Calculated properties

GAM gives Sr3PbTe4 [Pmmm, no. 47] (remark: doubtful) a reciprocal of the direction-averaged inverse hole effective mass of 0.233 m₀.
optB86b-vdW gives ordered AlP0.6Sb0.4 [R3m, no. 160] (remark: doubtful: it includes the strain energy of another functional's geometry) a ΔEf of -0.4 eV/atom.
PET-MAD-S 1.6 (machine-learned potential) predicts that RbSrH2F [P4/mmm, no. 123] has an elastic constant C44 of 12.23 GPa, a νH of 0.225, a polycrystalline P-wave velocity of 4.066 km/s, a transverse wave speed cT in a polycrystalline solid of 2.422 km/s and a Debye temperature from elastic wave velocities of 286.1 K.
HSE predicts that NiPd [R-3m, no. 166] (on the lattice of NiCu) has a net magnetization of 0.6 μB per atom.
HSE06+BSE gives BSe [Fmm2] a binding energy Eb of the lowest-energy direct exciton of 0.307 eV, a lowest optically allowed excitonic transition energy of 3.661 eV and an index of refraction at 589 nm (excitons included) of 2.770.
GGA-PBEsol gives MgCd4S2Te3 [R3m] a Hill shear modulus of 14.30 GPa, an isotropic Young's modulus in the Voigt–Reuss–Hill (VRH) scheme of 38.84 GPa, an elastic constant C11 of 67.84 GPa, an elastic constant C12 of 34.75 GPa, an elastic constant C13 of 32.08 GPa and an elastic constant C33 of 76.09 GPa.
HSE gives RbAu3S2 [P-3m1, no. 164] a volumetric mass density of 6.681 g/cm^3, an avg. NN distance rNN of 2.574 Å, a lattice parameter along the a axis of 6.255 Å and a unit-cell edge length c of 5.432 Å.
r2SCAN+rVV10 gives TiVMoCo [Imm2, no. 44] a mean atomic volume of 13 A^3/atom.